Simulation summary

formula; system; method; remark; result
Pca2_1 HfO2 (010) slab in vacuum (6 cation layers); polar c axis, 1 × (3 O → 2 N) per 26 Å² cell on each surface; r2SCAN+rVV10; "not checked against measurements; the k-mesh can miss a band edge"; electron affinity (from the bulk band edge, mean of both faces) 2.56 eV
isolated slab with 2 metal-atom layers built from bulk P21/c Hf0.5Zr0.5O2 in the (111) orientation; Hf and Zr ordered in alternating planes, 4 × (O → 2 F) per face per 49 Å² surface cell; one-shot HSE06 on r2SCAN+rVV10 orbitals and geometries; "not checked against measurements; it may have no barrier to the lower form; only metastable; the k-mesh can miss a band edge"; "electron affinity (from the bulk band edge, face with the higher vacuum level) 5.39 eV; electron affinity (from the bulk band edge, face with the lower vacuum level) 5.35 eV"